DFT results

Task: estimate the r2SCAN shifted to the HSE06 gap result for orthorhombic Cl1 La1 Nb2 O6 (space group Pnma).
Answer: index of refraction for a-polarized light (589 nm) 2.21, nb(589 nm) 2.20 and index of refraction for c-polarized light (589 nm) 2.25